compound	symmetry	functional	DOS within ~0.2 eV of EF [states/eV per atom]
orthorhombic PdB	Pnma, no. 62	LDA	0.406